First-principles data

Fe3Ge (space group #225) was studied in MACE-MPA-0 (machine-learned potential), where its minimum optical phonon frequency ω_min at the Γ point (imaginary modes negative) equals 192.3 cm⁻¹.

Within r2SCAN, magnetite (iron(II,III) oxide) (uniaxial [001] strain of -3%) is found to have a minimum optical phonon frequency ω_min at the Γ point (imaginary modes negative) of 128.8 cm⁻¹.

Al8P7As (space group #156) was studied in PET-OMat-S (machine-learned potential), where its minimum optical phonon frequency ω_min at the Γ point (imaginary modes negative) equals 45.62 cm⁻¹, its average lattice thermal conductivity at 300 K equals 43.59 W/(m K), its κ_lat ⊥ c at 300 K equals 53.09 W/(m K), its lattice thermal conductivity in the c direction at 300 K equals 24.59 W/(m K) and its orientation-averaged phonon thermal conductivity at 300 K for isotopically pure material equals 43.59 W/(m K).

SrGa2Bi (space group #123) (lattice parameters set to SrSn2Bi values) was studied in r2SCAN, where its minimum optical phonon frequency ω_min at the Γ point (imaginary modes negative) equals -77.73 cm⁻¹.

Y2LiSb4 (space group #115) was studied in PBEsol, where its minimum optical phonon frequency ω_min at the Γ point (imaginary modes negative) equals 57.92 cm⁻¹, its ρab (phonon-limited, 300 K) equals 15.68 μΩ cm, its c-axis electron-phonon resistivity at 300 K equals 82.12 μΩ cm, its electron-phonon coupling constant λ equals 0.435 and its mean free path of electrons at 300 K equals 8.483 nm.

Within r2SCAN, Cd3ZnTe3S (space group #25) (uniaxial strain ∥ [001]: +2%, transverse dimensions constant) is found to have a minimum optical phonon frequency ω_min at the Γ point (imaginary modes negative) of 32.89 cm⁻¹.

Within PBEsol, Bi4O7 (space group #2) is found to have a minimum optical phonon frequency ω_min at the Γ point (imaginary modes negative) of 44.76 cm⁻¹.

CaZnSn (space group #186) (pressure: 1.5 GPa) was studied in PBEsol, where its minimum optical phonon frequency ω_min at the Γ point (imaginary modes negative) equals 93.06 cm⁻¹.

Within PBEsol, NbTi2C2 (space group #166) is found to have a minimum optical phonon frequency ω_min at the Γ point (imaginary modes negative) of 161.3 cm⁻¹.

yavapaiite-type BaSnP2O8 was studied in PBEsol, where its minimum optical phonon frequency ω_min at the Γ point (imaginary modes negative) equals 36.38 cm⁻¹.

Within PBEsol, PbNbO3 (space group #221) is found to have a minimum optical phonon frequency ω_min at the Γ point (imaginary modes negative) of 31.82 cm⁻¹.

Within MACE-MPA-0 (machine-learned potential), BaLaNi2Ru2Ge4 (space group #21) is found to have a minimum optical phonon frequency ω_min at the Γ point (imaginary modes negative) of 58.69 cm⁻¹.

Within PBEsol, LaY4Au (space group #123) is found to have a minimum optical phonon frequency ω_min at the Γ point (imaginary modes negative) of 49.05 cm⁻¹, a ρab (phonon-limited, 300 K) of 67.19 μΩ cm, a c-axis electron-phonon resistivity at 300 K of 96.89 μΩ cm, an electron-phonon coupling constant λ of 0.663 and a mean free path of electrons at 300 K of 1.955 nm.

Within r2SCAN, Mo2CoB2 (space group Immm) is found to have a minimum optical phonon frequency ω_min at the Γ point (imaginary modes negative) of 220.6 cm⁻¹.

Within MACE-MPA-0 (machine-learned potential), TiGaB (space group #187) ((0001) in-plane biaxial strain of +1%) is found to have a minimum optical phonon frequency ω_min at the Γ point (imaginary modes negative) of 147.0 cm⁻¹.

In experiments on unstrained BaTiO3 (P4mm), the electronic permittivity is 5.76 (approximate, square of visible refractive index 2.4). In experiments on unstrained BaTiO3 (phase not stated), the refractive index is 2.4 (single crystal, at 589 nm, described as isotropic). Within r2SCAN, rhombohedral barium titanate ((11-20) in-plane biaxial strain of -0.8%) is found to have a minimum optical phonon frequency ω_min at the Γ point (imaginary modes negative) of 169.9 cm⁻¹, a relative permittivity εr (electronic contribution, averaged over directions) of 5.357 and a n∞ (orientational average) of 2.315.

NbOsP (space group F-43m) was studied in HSE06, where its minimum optical phonon frequency ω_min at the Γ point (imaginary modes negative) equals 242.7 cm⁻¹.

Ga5N4Sb (space group #8) was studied in PBEsol, where its minimum optical phonon frequency ω_min at the Γ point (imaginary modes negative) equals 54.23 cm⁻¹.

Within PBEsol, gallium vanadate (space group #82) (pressure: 6 GPa) is found to have a minimum optical phonon frequency ω_min at the Γ point (imaginary modes negative) of 148.6 cm⁻¹.

Within HSE06+D3(BJ), In3GaSe2S2 (space group #160) (uniaxial [11-20] strain of -1.5%) is found to have a minimum optical phonon frequency ω_min at the Γ point (imaginary modes negative) of 22.52 cm⁻¹.

Hf2Mn3Ir (space group #166) ((11-20) in-plane biaxial strain of -3%) was studied in PBEsol (remark: not the ground state; doubtful), where its minimum optical phonon frequency ω_min at the Γ point (imaginary modes negative) equals 100.1 cm⁻¹.

Within HSE06, SrCu (space group #166) (uniaxial [0001] strain of -3%) is found to have a minimum optical phonon frequency ω_min at the Γ point (imaginary modes negative) of 71.25 cm⁻¹.

BaAgAl3 (space group #107) was studied in PET-OMAD-S (machine-learned potential), where its minimum optical phonon frequency ω_min at the Γ point (imaginary modes negative) equals 89.26 cm⁻¹.

AsCrF6 (space group #148) was studied in PBEsol, where its minimum optical phonon frequency ω_min at the Γ point (imaginary modes negative) equals 107.0 cm⁻¹.

silicon carbide (space group #38) was studied in PET-OMat-S (machine-learned potential), where its minimum optical phonon frequency ω_min at the Γ point (imaginary modes negative) equals 70.24 cm⁻¹.

Within PET-MAD-S 1.6 (machine-learned potential), Al3InSe4 (space group #221) (uniaxial strain ∥ [110]: +1.6%, transverse dimensions constant) is found to have a minimum optical phonon frequency ω_min at the Γ point (imaginary modes negative) of 49.57 cm⁻¹.

Co2AlSi (space group #225) was studied in LDA, where its minimum optical phonon frequency ω_min at the Γ point (imaginary modes negative) equals 232.0 cm⁻¹.

CdZn3Se2Te2 (space group #6) (ε_biax = -3.6% in the (010) plane, all other strains zero) was studied in PBEsol, where its minimum optical phonon frequency ω_min at the Γ point (imaginary modes negative) equals 29.31 cm⁻¹.

Within HSE06, ZrCoGe (space group P4/nmm) is found to have a minimum optical phonon frequency ω_min at the Γ point (imaginary modes negative) of 125.8 cm⁻¹.

sodium thiophosphate (space group #31) was studied in HSE06, where its minimum optical phonon frequency ω_min at the Γ point (imaginary modes negative) equals 39.93 cm⁻¹.

ZrTiO4Br4 (space group C2) was studied in r2SCAN+D3(BJ), where its minimum optical phonon frequency ω_min at the Γ point (imaginary modes negative) equals 69.46 cm⁻¹.

BeInAlTeSe3 (space group P1) (at 1.5 GPa) was studied in r2SCAN, where its minimum optical phonon frequency ω_min at the Γ point (imaginary modes negative) equals 69.59 cm⁻¹, its relative permittivity εr (electronic contribution, averaged over directions) equals 6.624 and its n∞ (orientational average) equals 2.574.